Simulation summary

B₂Ir₅Mg₂Si(210) surface [No. 127] by DFT (r2SCAN) -> surface energy per unit area 2.34 J/m²
CP₂Sc₄ [No. 55] by DFT (r2SCAN) (remark: the magnetic order is undecided) -> net spin moment 0.17 μB per atom